Task: estimate the r2SCAN-D4//ωB97X-D3(BJ) result for the gas-phase protolysis Ti(CH3)2Cp2 + CH3OH → Ti(CH3O)(CH3)Cp2 + CH4 (remark: the same calculation in ωB97M-V missed its lab check on transition metals' reaction enthalpies).
Answer: H(products) − H(reactants) at 298 K -163.8 kJ mol⁻¹

Q: What does r2SCAN-D4//ωB97X-D3(BJ) give for the gas-phase protolysis InCl3 + CH3SH → In(CH3S)Cl2 + HCl?
A: The H(products) − H(reactants) at 298 K is 16.2 kJ mol⁻¹.

Task: estimate the ωB97M-V//ωB97X-D3(BJ) result for the gas-phase oxidative-addition pathway from RuCl4 + N2H4 to Ru(NH2)2Cl4 (remark: this method missed its lab check on transition metals' reaction enthalpies; a ground state's spin is unsure; spin-contaminated; a species has a lower, rearranged form; the path may end in a higher isomer of the product).
Answer: H(products) − H(reactants) at 298 K 3.7 kJ mol⁻¹, reaction Gibbs energy Δ_rG at 100 °C and 1 bar 58.8 kJ mol⁻¹, reaction Gibbs energy Δ_rG at 200 °C and 1 bar 72.4 kJ mol⁻¹, reaction Gibbs energy Δ_rG at 300 °C and 1 bar 85.4 kJ mol⁻¹ and reaction Gibbs energy Δ_rG at 400 °C and 1 bar 97.9 kJ mol⁻¹

Q: What does r2SCAN-D4//ωB97X-D3(BJ) give for the gas-phase protolysis Ni(tmeda)Cl2 + CH3CH(CH3)OH → Ni(CH3CH(CH3)O)(tmeda)Cl + HCl (tmeda: tetramethylethylenediamine) (remark: the same calculation in ωB97M-V missed its lab check on transition metals' reaction enthalpies)?
A: The H(products) − H(reactants) at 298 K is 90.5 kJ mol⁻¹.

Q: What does CCSD(T)//ωB97X-D3(BJ) give for the gas-phase ligand-exchange reaction WCl5 + Ga(CH3)3 → W(CH3)Cl4 + Ga(CH3)2Cl (remark: not checked against measurements; strong spin-orbit coupling is left out)?
A: The H(products) − H(reactants) at 298 K is -58.2 kJ mol⁻¹.

Q: What does ωB97M-V//ωB97X-D3(BJ) give for the reaction of Mo(OH)Cl4 with H2O to form Mo(OH)2Cl3 and HCl in the gas phase (remark: this method missed its lab check on transition metals' reaction enthalpies)?
A: The H(products) − H(reactants) at 298 K is -10.6 kJ mol⁻¹, the reaction Gibbs energy Δ_rG at 100 °C and 1 bar is -7.4 kJ mol⁻¹, the reaction Gibbs energy Δ_rG at 200 °C and 1 bar is -6.9 kJ mol⁻¹, the reaction Gibbs energy Δ_rG at 300 °C and 1 bar is -6.5 kJ mol⁻¹ and the reaction Gibbs energy Δ_rG at 400 °C and 1 bar is -6.2 kJ mol⁻¹.

Q: What does PW6B95-D3(BJ)//ωB97X-D3(BJ) give for the gas-phase ligand-exchange reaction VCl4 + SiH2I2 → VCl3I + SiH2ClI (remark: not checked against measurements)?
A: The H(products) − H(reactants) at 298 K is -13.2 kJ mol⁻¹.

Q: What does ωB97M-V//ωB97X-D3(BJ) give for the gas-phase ligand exchange Si(OCH3)4 + Zn(C2H5)2 → Si(CH2CH3)(OCH3)3 + Zn(C2H5)(CH3O) (remark: not checked against measurements)?
A: The H(products) − H(reactants) at 298 K is 47.9 kJ mol⁻¹, the reaction Gibbs energy Δ_rG at 100 °C and 1 bar is 39.8 kJ mol⁻¹, the reaction Gibbs energy Δ_rG at 200 °C and 1 bar is 37.7 kJ mol⁻¹, the reaction Gibbs energy Δ_rG at 300 °C and 1 bar is 35.6 kJ mol⁻¹ and the reaction Gibbs energy Δ_rG at 400 °C and 1 bar is 33.6 kJ mol⁻¹.